Computed values

InN (P63mc) | r²SCAN | E_form: -0.1 eV per atom [observed: InN (wurtzite, P63mc): formation enthalpy -21 kJ/mol (298 K)]
MgP4Te (P2_1) | r2SCAN+rVV10 | E_form: -0.3 eV per atom
HfZrTa2O9 (Pm) | r²SCAN | E_form: -3.4 eV per atom
LiY6Al3S14 (P3) | r2SCAN+rVV10 | E_form: -2.0 eV per atom